Calculated properties

With r2SCAN+U, we obtain for monoclinic V7O8 [#5] a ΔEf of -2.2 eV per atom.